First-principles data

Cu3Au-type PdCu3 was studied in r²SCAN, where its 4d-projected electron count per Pd site in the occupied bands equals 9.5, its band center ε_4d − EF of occupied Pd states equals -2.99 eV, its 3d-projected electron count per Cu site in the occupied bands equals 9.8 and its band center ε_3d − EF of occupied Cu states equals -2.51 eV. Within r2SCAN+rVV10, HgNpSnCl6 (P312) is found to have a dNN(Np–Cl) of 2.62 Å, a dNN(Sn–Cl) of 2.83 Å and a dNN(Hg–Cl) of 3.45 Å. Within r2SCAN+U, Sr6Mn3FeO14 (strontium manganese iron oxide) (No. 38) is found to have a mean Bader charge on strontium atoms of 1.60 e, a mean Bader charge on manganese atoms of 1.99 e, a mean Bader charge on iron atoms of 1.96 e and a mean Bader charge on oxygen atoms of -1.25 e. FeAsTe (No. 4) was studied in r²SCAN, where its mean Bader charge on iron atoms equals 0.26 e, its mean Bader charge on arsenic atoms equals -0.21 e and its mean Bader charge on tellurium atoms equals -0.05 e. Within r2SCAN+U, V6O11 (vanadium oxide) (No. 63) is found to have a V 3d partial density of states at the Fermi level per eV per V atom of 0.065 and an O 2p partial density of states at the Fermi level per eV per O atom of 0.009. Sc4AuSiN (No. 63) was studied in r²SCAN, where its volume-normalised absorption cross-section of a small spherical particle in water over 400–700 nm equals 15 μm²/μm³ and its volume-normalised absorption cross-section of a small spherical particle in water over 700–1350 nm equals 5.7 μm²/μm³. calcium magnesium diphosphate (No. 2) was studied in r²SCAN, where its elastic modulus c44 equals 43.0 GPa, its elastic modulus c55 equals 68.5 GPa, its elastic modulus c66 equals 53.2 GPa, its elastic modulus c14 equals 3.3 GPa, its elastic modulus c15 equals -6.9 GPa and its elastic modulus c16 equals -5.6 GPa. Within r²SCAN, intermetallic BaCaLa2Rh (No. 123) is found to have a zz component of the Rh electric-field-gradient tensor in its principal axis system of -17.6 ×10²¹ V/m² and a quadrupole asymmetry parameter for rhodium of 0.00. Within r2SCAN+rVV10, La6Bi2SbTe3 (No. 12) is found to have a Te 5s partial density of states at the Fermi level per eV per Te atom of 0.004 and a Te 5p partial density of states at the Fermi level per eV per Te atom of 0.058. ZnGa2SeS3 (No. 1) was studied in r²SCAN, where its effective hole mass along a direction tilted 20° from the c axis equals 0.33 m0, its effective hole mass along a direction tilted 21° from the normal to the b–c plane equals 2.4 m0 and its hole mass 25° off [1−10] equals 2.7 m0. Within r2SCAN+rVV10, K2AuAs (Cmcm) is found to have an electron effective mass of 0.31 m0. Within r²SCAN, intermetallic Sc2TiCo2 (No. 71) is found to have a plasma energy ħω_p of 2.61 eV, a Fermi velocity vF (rms) of 2.68 ×10⁵ m/s, a ρλ of 21.7 ×10⁻¹⁶ Ω m², a min. plasma freq. of 1.50 eV, a maximum plasma frequency of 3.40 eV and a ρ × λ (best axis) of 14.9 ×10⁻¹⁶ Ω m². intermetallic NbAuBi (No. 139) was studied in r²SCAN, where its 6p-projected electron count per Bi site in the occupied bands equals 3.4 and its band center ε_6p − EF of occupied Bi states equals -3.25 eV. intermetallic Ba2PdPt4Ga3 (No. 115) was studied in r²SCAN, where its plasma energy ħω_p equals 3.97 eV, its Fermi velocity vF (rms) equals 5.53 ×10⁵ m/s, its ρλ equals 18.6 ×10⁻¹⁶ Ω m², its min. plasma freq. equals 2.07 eV, its maximum plasma frequency equals 4.63 eV and its ρ × λ (best axis) equals 14.1 ×10⁻¹⁶ Ω m². Within r²SCAN, NbSbO4 (No. 33) is found to have a bulk modulus under hydrostatic loading of 70.9 GPa. Within r²SCAN, BaMg9Al3 (C2/m) is found to have a number of interstitial electrons per formula unit of 0.72. Within r²SCAN, ScCo2Ge2 (I4/mmm) is found to have an interband contribution to ε2 at 0.5 eV of 57, an interband contribution to ε2 at 0.75 eV of 36, an interband contribution to ε2 at 1 eV of 29, an interband contribution to ε2 at 1.25 eV of 30, an interband contribution to ε2 at 1.5 eV of 19 and an interband contribution to ε2 at 2 eV of 11. InTaO3 (indium tantalum oxide) (No. 12) was studied in r²SCAN, where its density of states effective mass for electrons equals 1.0 m0, its effective density of states in the conduction band at 300 K equals 2.6e+19 per cm³, its energy separation to the next conduction band equals 0.40 eV, its effective hole mass equals 2.3 m0, its hole density-of-states effective mass equals 4.8 m0 and its effective density of states for holes at T = 300 K equals 2.6e+20 per cm³. Within r²SCAN, Mg9In2Al (P4/mmm) is found to have a dNN(Mg–Al) of 3.08 Å, a minimum Mg–Mg interatomic distance of 3.08 Å and a dNN(Mg–In) of 3.13 Å. KNa4Cu3Cl12 (potassium sodium copper chloride) (No. 204) was studied in r²SCAN, where its total magnetic moment per atom equals 0.10 μ_B/atom. Sr4BiNTe (Cmcm) was studied in r2SCAN+SOC, where its r2SCAN gap with SOC equals 0.57 eV. Ba2MnInTe5 (Cmc21) was studied in HSE, where its theoretical VBM–CBM gap equals 0.00 eV. Li2MgPd2In2 (R-3m) was studied in r²SCAN, where its volume-normalised absorption cross-section of a small spherical particle in water over 400–700 nm equals 34 μm²/μm³ and its volume-normalised absorption cross-section of a small spherical particle in water over 700–1350 nm equals 3.8 μm²/μm³. Within HSE, C7H9NO (No. 14) is found to have a theoretical smallest direct gap of 4.05 eV and a theoretical fundamental gap including spin–orbit effects of 4.05 eV. Within r²SCAN, intermetallic CaPd3In5 (No. 63) is found to have a dNN(Pd–In) of 2.64 Å and a dNN(Ca–Pd) of 3.31 Å. Bi2MoO4(TeO3)2 (No. 15) was studied in r2SCAN+rVV10 shifted to the HSE06 gap, where its nb(589 nm) equals 2.38, its refractive index along a* (λ = 589 nm) equals 2.43 and its index of refraction along c at a wavelength of 589 nm equals 2.49. Within r²SCAN, intermetallic LaYPt2Ga2 (No. 164) is found to have an E_form of -1.14 eV/atom. intermetallic Sr2ZrPt4Ga3 (No. 115) was studied in r²SCAN, where its hyperbolic window width equals 0.00 eV and its average interband contribution to Im(ε) in the 800–2500 nm range equals 36. Within r²SCAN, Sr3Pt7B2 (strontium platinum boride) (No. 166) is found to have a Re εr at 633 nm wavelength of -7.2 and an imaginary part of the dielectric function at 633 nm of 16. TlCe(CO3)2 (C2/c) was studied in HSE, where its theoretical smallest direct gap equals 4.45 eV. Within r²SCAN, TlPbO(AsO4) (No. 15) is found to have a 6s-projected electron count per Tl site in the occupied bands of 0.8, a VBM-referenced center of mass of the occupied Tl 6s partial DOS of -5.13 eV, a 6p-projected electron count per Tl site in the occupied bands of 0.7, a VBM-referenced center of mass of the occupied Tl 6p partial DOS of -3.49 eV, a 6s-projected electron count per Pb site in the occupied bands of 1.9 and a VBM-referenced center of mass of the occupied Pb 6s partial DOS of -4.87 eV. Within r2SCAN+rVV10, BaAg2U2S7 (I4/mmm) is found to have a maximum spin moment within an atomic sphere of 1.26 Bohr magnetons.